Within r2SCAN+D3(BJ), SnNbTe$_4$ (C2/m, #12) is found to have a volume of 30.0 Å3/atom. Within PBEsol+SOC, FePd2Au (R-3m) is found to have a net magnetic moment μ of 0.89 μB/atom. Within PBEsol, NiBiNO (P4/nmm) (at 12 GPa) is found to have a reflectance R at λ = 589 nm of 31.18 %, an optical constant n at 589 nm of 3.156, an Im(ñ) at 589 nm of 1.035, an optical constant n at 193 nm of 2.062 and an Im(ñ) at 193 nm of 2.171. Within PBEsol, AlBN2 (P-4m2) (-1.5% biaxial strain in the (110) plane) is found to have an energy relative to the unstrained structure of 5.756 meV/atom and a mean in-plane normal stress in the tension-positive convention of -7.630 GPa. Within r2SCAN, SrPbHf2O6 (Imm2) (+0.75% biaxial strain in the (100) plane) is found to have a strong-absorption onset (α = 10 μm⁻¹) of 4.423 eV, a reflectance R at λ = 589 nm of 15.20 %, an optical constant n at 589 nm of 2.278, an Im(ñ) at 589 nm of 0.000, an optical constant n at 193 nm of 2.571 and an Im(ñ) at 193 nm of 1.381. CoY (P6$_3$/mmc, #194) was studied in r2SCAN, where its formation energy per atom equals -0.11 eV/atom. Within r2SCAN+D3(BJ), C$_6$H$_4$INO$_2$ (P-1, #2) (1.5 GPa) is found to have a volume of 11.1 Å3/atom. AlCoRuW (Pmmm, #47) was studied in PBEsol (remark: without LO-TO splitting), where its highest Γ-point phonon frequency equals 373 cm-1. InAu$_5$ (P2/m, #10) was studied in PET-OMat-S (machine-learned potential) (remark: doubtful), where its bulk modulus B equals 115 GPa. Hg$_7$MgS$_4$Se$_4$ (P3m1, #156) was studied in PET-OMat-S (machine-learned potential), where its polycrystalline shear modulus in the Voigt-Reuss-Hill approximation equals 15.05 GPa, its aggregate Young's modulus Y (VRH) equals 40.58 GPa, its elastic constant C$_{11}$ equals 64.54 GPa, its elastic constant C$_{12}$ equals 36.29 GPa, its elastic constant C$_{13}$ equals 30.85 GPa and its elastic constant C$_{33}$ equals 75.63 GPa. Within r2SCAN, Al$_3$Ru$_2$Nb (P4/mmm, #123) is found to have a ρ of 7.227 g/cm³, a mean nearest-neighbour distance of 2.593 Å, a lattice parameter a of 2.983 Å, a c lattice constant of 9.711 Å and an average Ru-site bond length (8 nearest neighbors) of 2.555 Å. Fe$_5$BGe$_2$ (I4/mcm, #140) (ε$_{biax}$ = +1% in the (100) plane) was studied in PBEsol+DMFT, where its largest paramagnetic-state d-shell local moment at long times equals 1.309 μ_B, its largest instantaneous d-shell magnetic moment equals 2.084 μ_B and its quasiparticle mass renormalization equals 2.513. Cd3MgSe4 (R3m) was studied in r2SCAN, where its volume equals 28.2 Å3/atom. Mg2HfGeO6 (R3) (+3.6% uniaxial strain along [0001], other dimensions held) was studied in PBEsol, where its electron effective mass equals 0.42 m0. Within PBEsol, IrRu$_2$O$_6$ (P-3m1, #164) (ε$_{biax}$ = -1.6% in the (0001) plane) is found to have a volume of 9.2 Å3/atom. ordered Hf$_{0.625}$Zr$_{0.375}$N (P2/m, #10) (ε$_{biax}$ = -2.25% in the (001) plane) was studied in r2SCAN, where its longest Hf bond length in the first coordination shell equals 2.256 Å and its strain perpendicular to the (001) plane equals 1.908 %. Al$_4$Pd$_7$NiHf$_4$ (P-43m, #215) was studied in HSE06, where its average DOS within approximately ±0.4 eV of the Fermi level equals 0.455 states/eV per atom. Within vdW-DF, Hf2Ti2Cr3N7 (R3m) (at 12 GPa) is found to have an average DOS within approximately ±0.4 eV of the Fermi level of 0.296 states/eV per atom, a spin polarisation of the electronic states near the Fermi level of -32.58 % and a highest spin moment of any atom of 2.143 μ_B. Co$_4$Ru$_2$NbTa (Pmm2, #25) was studied in r2SCAN, where its volume equals 12.7 Å3/atom. Ti$_2$BaO$_5$ (Pnma, #62) was studied in B1WC, where its calculated direct band gap equals 4.497 eV. Within vdW-DF-cx, ordered Mo$_{0.75}$W$_{0.25}$S$_3$ (Cm, #8) (remark: doubtful: it includes the strain energy of another functional's geometry) is found to have a formation energy per atom of -0.51 eV/atom. ReWS$_2$Te$_2$ (Cm, #8) (2 GPa) was studied in r2SCAN+D3(BJ), where its longest Te bond length in the first coordination shell equals 2.762 Å and its relative change in volume ΔV/V$_0$ equals -4.005 %. Within r2SCAN, RuCaBa$_2$Se$_6$ (I4/m, #87) is found to have an average DOS within approximately ±0.2 eV of the Fermi level of 0.352 states/eV per atom and a highest spin moment of any atom of 0.000 μ_B. Within LDA, Hf (Pm-3n, #223) is found to have a calculated energy band gap of 0.00 eV. Measurements on Hf (phase not stated) find a band gap of 0 eV (a metal, no gap).